First-principles data

When Pd$_2$NiPtGe$_2$ in P$\bar{4}$m2 is calculated with PBEsol, the formation enthalpy is -0.50 eV per atom. We ran HSE06 on La$_2$Sc$_2$HfZrPt$_4$ in C222 and found that its formation enthalpy is -1.08 eV per atom. We ran RPA@r2SCAN on infinite-layer SrNiO$_2$ (remark: doubtful: it includes the strain energy of another functional's geometry) and found that its formation enthalpy is -1.97 eV per atom. When Lu$_2$TiNbO$_7$ in Cmcm is calculated with PBEsol, the formation enthalpy is -3.04 eV per atom.